crystal	symmetry	system	method	remark	result
R8 Si	R-3	+1% uniaxial strain along [0001]	PBEsol	-	energy difference ΔE with respect to the unstrained lattice 0.709 meV atom⁻¹; tension-positive uniaxial stress 1.235 GPa
layered hexagonal aluminum nitride	-	-1.5% biaxial strain in the (10-10) plane	PBE	-	energy difference ΔE with respect to the unstrained lattice 4.375 meV atom⁻¹; avg. in-plane stress (+ = tension) -4.752 GPa
TiTaNbRu₃	Pmm2, no. 25	-2.25% biaxial strain in the (001) plane	r2SCAN	doubtful	energy difference ΔE with respect to the unstrained lattice 16.58 meV atom⁻¹
W₂Se₃Te	-	two-dimensional crystal, +1.5% uniaxial strain in its plane, at right angles to a shortest lattice vector	PBEsol	-	energy difference ΔE with respect to the unstrained lattice 2.375 meV atom⁻¹; uniaxial stress (tension positive) 1.670 N/m
WMoSe₄	P2₁/m, no. 11	+2.4% uniaxial strain along [100]	SevenNet-l3i5+D3(BJ) (machine-learned potential)	-	energy difference ΔE with respect to the unstrained lattice 2.988 meV atom⁻¹; tension-positive uniaxial stress 1.997 GPa
CdSnSb2	I-42d	-0.75% biaxial strain in the (001) plane	r2SCAN	-	energy difference ΔE with respect to the unstrained lattice 0.762 meV atom⁻¹; avg. in-plane stress (+ = tension) -0.408 GPa
TaSbO5	Pm	-3% biaxial strain in the (001) plane	PBEsol	-	energy difference ΔE with respect to the unstrained lattice 28.96 meV atom⁻¹; avg. in-plane stress (+ = tension) -9.410 GPa
YSc2InN4	I4/mmm	-2.4% uniaxial strain along [110]	r2SCAN	-	energy difference ΔE with respect to the unstrained lattice 7.615 meV atom⁻¹; tension-positive uniaxial stress -8.054 GPa
tungsten diphosphide	C2/m, no. 12	+4.5% shear strain between [010] and [001]	MACE-MPA-0 (machine-learned potential)	-	energy difference ΔE with respect to the unstrained lattice 9.632 meV atom⁻¹; shear stress τ 4.581 GPa
orthorhombic lithium magnesium nitride	-	-4.5% biaxial strain in the (100) plane	PET-MAD-S 1.6 (machine-learned potential)	-	energy difference ΔE with respect to the unstrained lattice 33.58 meV atom⁻¹; avg. in-plane stress (+ = tension) -12.61 GPa
barium titanate	Amm2, no. 38	+2% biaxial strain in the (001) plane	rigid-ion Morse (force field)	doubtful	energy difference ΔE with respect to the unstrained lattice 10.64 meV atom⁻¹; avg. in-plane stress (+ = tension) 6.446 GPa
CoAl	P213	+0.5% uniaxial strain along [001]	EAM (force field)	-	energy difference ΔE with respect to the unstrained lattice -0.001 meV atom⁻¹; tension-positive uniaxial stress 0.211 GPa